First-principles data

Compound & Space group & System & Theory & net magnetic moment μ [μB per atom] & measured \\
\hline
Bi₂Br₂TiZr & - & 2D slab & MS2 & 0.09 & - \\
As₄Cr₃Ru & P2/m & - & DFT (PBEsol) & 0.93 & - \\
BaO₆Ru₂Sr & Fm-3m & under 8 GPa pressure & AM05 & 0.21 & - \\
LaMnSi & P4/nmm & moments aligned ferromagnetically & DFT (PBEsol) & 0.60 & LaMnSi (PbFCl type, P4/nmm): saturation moment per atom = 0.08 μB \\
MoNiO₆Sr₂ & I4/m & [100] axis strained uniaxially by +2% & DFT (PBEsol) & 0.20 & - \\
NiO₆RuSr₃ & R-3c & - & DFT (r2SCAN) & 0.00 & - \\
Fe₇Mn₂O₁₇Sr₄ & P1 & - & DFT (r2SCAN) & 0.53 & - \\
AlGd₂Ru & P6₃cm & - & PBE+U & 3.68 & - \\
BaCo2SbAsO8 & R3 & - & DFT (PBE) & 0.46 & - \\
MnNiO₄Rb₃ & Cmcm & - & PBE+U & 0.44 & - \\
MnSiZr & Pnma & alternating spin-up and spin-down (010) planes & DFT (PBEsol) & 0.00 & - \\
AuNdPb & P6₃/mmc & - & DFT (PBE) & 1.27 & - \\
B₂Mn & P6/mmm & (0001) biaxial strain, ε = -1.6% & DFT (r2SCAN) & 0.00 & unstrained B2Mn (AlB2 type, P6/mmm): saturation moment per atom = 0.0633 μB \\
FeMgO₂ & Pmmm & (001) biaxial strain, ε = +1% & DFT-LDA & 0.00 & - \\
ferrite (Fe) & - & - & DFT (PBEsol) & 2.09 & saturation moment per atom = 2.2 μB (bcc) \\
Ni₄Pt & R-3m & +2% (0001) biaxial strain, out-of-plane dimension fixed & DFT (PBE) & 0.61 & - \\